Simulation summary

HSE06-D3(BJ) gives the band of the bend of NH bonded to Hf and Si (one mode per cell) at the reacting site after the step N-H* + HfCl4 → N-HfCl3* + HCl on SiO2(101) (α-cristobalite, 4.9 NH2/nm²) (cell area 1.6 nm²) (remark: not checked against measurements; one of several forms of this termination; the product may have lower forms) an infrared intensity per cell for polarization perpendicular to the surface of 110 km/mol.